Crystal, Symmetry, Case, Functional, Remark, Result
"isolated Au(ads) on biaxially strained Al(111) (ε = −3%, compressive)", -, -, RPBE, the same calculation in r2SCAN+rVV10 missed its lab check on metal adatoms, adsorption energy from the free atom (negative if bound) -2.700 eV
"N-site-doped AlN (P63mc, [Te]/([Te]+[N]) = 6.25%, N_Te = 3.0×10²¹ cm⁻³)", -, "periodic array of neutral dopants, at the undoped r2SCAN lattice, no spin-orbit coupling", LAK on r²SCAN geometries, not checked against measurements; the structure may be peculiar to so small a cell; one dopant per cell can't show mixed charge states, number of free carriers per dopant in the host's bands 0.00
wurtzite beryllium monoxide, "P6_3mc, #186", "carbon-for-beryllium substitution (C_Be), charge -2, C relaxed off the site, like an interstitial beside a vacancy, no free-carrier scattering, 1e20 defects/cm³, averaged over directions", PBEsol (partly with r²SCAN force constants) + T-matrix and Boltzmann transport, the same calculation in r2SCAN missed its lab check on dopants that give free carriers; the defect's scattering is probably a little low, lattice thermal conductivity at 200 K 175 W/(m K); lattice thermal conductivity at 400 K 107 W/(m K); lattice thermal conductivity at 600 K 81.2 W/(m K)
"aqueous conversion of [Ba(NH3)(H2O)8]²⁺ (capped square antiprismatic, singlet) to [Ba(NH3)(H2O)6]²⁺ (capped trigonal prismatic, singlet)", -, balanced by liquid water, r²SCAN-D4/SMD//B3LYP-D4 with no outer waters, not checked against measurements, standard Gibbs energy change at 25 °C 4.5 kJ/mol
Ge (germanium), "Fd-3m, #227", "ordered substitutional alloy with Si occupying 1/32 of the Ge sites, neutral Ge31Si cell of symmetry I-43m, in tension along [111], other stresses relaxed", DFT (r2SCAN), not checked against measurements; earlier instabilities weren't tested, ideal tensile strength (first peak of the true stress) 14.7 GPa; engineering tensile strain at the peak stress 17.5 %; change in the ideal tensile strength from the pure host's 1.2 %
amorphous HfOF2, -, "reaction Hf(NMe2)4* → Hf vacancy + Hf(NMe2)4(g) at a top Hf atom (originally bonded to 6 F), 1.39 nm² cell", rev-vdW-DF2//r²SCAN+rVV10, not checked against measurements; one site of one small amorphous model, desorption energy of the etch product 2.50 eV
1T-HfS2-monolayer-supported Sb3 cluster, -, "lowest form found, unreacted with the surface", r²SCAN+rVV10, this method missed its lab check, binding energy per atom against isolated adatoms (positive if bound) 1.57 eV; energy to detach one atom as an isolated adatom 2.52 eV; binding energy per atom against free atoms (positive if bound) 2.05 eV
alpha-aluminum(III) oxide, "R-3c, #167", "complex of an oxygen vacancy and a lanthanum-for-aluminum substitution (V_O–La_Al), net spin 0 μB at charge +2 and 1 μB at charge +1, in a metastable form at charge +1", DFT (r2SCAN), this method missed its lab check, transition level above valence band (+2/+1) 3.55 eV; transition level below conduction band (+2/+1) 3.60 eV